crystal & symmetry & theory & computed band gap [eV] \\
\hline
orthorhombic Al4 Co4 Ru2 Ti1 W1 & Pmm2 & PBEsol & 0.00 \\